Calculated properties

Q: What does DFT-HSE06 give for substitutional Ta on the Hf site adjacent to a S vacancy in freestanding single-layer 1T-HfS2 (remark: depends on the cell's size; not checked against measurements)?
A: The pair binding energy for neutral defects (positive means attraction) is 0.54 eV.

Q: What does r2SCAN+rVV10 give for a vacancy of Mo beside O on Te's site in free-standing monolayer 2H-MoTe2 (remark: not checked against measurements)?
A: The pair binding energy for neutral defects (positive means attraction) is 0.33 eV.